La1 O4 Pt2 (I41/a, No. 88)
functional: DFT-PBE
net magnetic moment: 0.0 μB/atom

Au3 Bi2 Cs1 Rb2 (R3m, No. 160)
functional: r2SCAN+rVV10
net magnetic moment: 0.0 μB/atom

CuScHfS4 (P3m1)
functional: r2SCAN+rVV10
net magnetic moment: 0.0 μB/atom

TlBi2Br7 (P-1)
functional: HSEsol
net magnetic moment: 0.0 μB/atom

Ag7 Ni1 O2 (R-3m, No. 166)
functional: DFT (r2SCAN)
net magnetic moment: 0.1 μB/atom

Hg3 Mg1 Se4 (R3m, No. 160)
functional: r2SCAN+rVV10
net magnetic moment: 0.0 μB/atom

Hf1 O3 Ra1 (Pm-3m, No. 221)
functional: hybrid DFT (HSE06)
net magnetic moment: 0.0 μB/atom

Fe1 Si1 Ti1 (P-62m, No. 189)
functional: DFT-PBE
net magnetic moment: 0.1 μB/atom

Cl1 Co2 F5 (C2, No. 5)
functional: DFT (r2SCAN)
net magnetic moment: 0.0 μB/atom

H6 Na1 Re1 Sr2 (Fm-3m, No. 225)
functional: DFT (r2SCAN)
net magnetic moment: 0.0 μB/atom

As1 Au1 Sr1 (P63/mmc, No. 194)
functional: r2SCAN+rVV10
net magnetic moment: 0.0 μB/atom

LiNdTiO4 (P4/nmm)
functional: hybrid DFT (HSE06)
remark: 4f moments left out
net magnetic moment: 0.0 μB/atom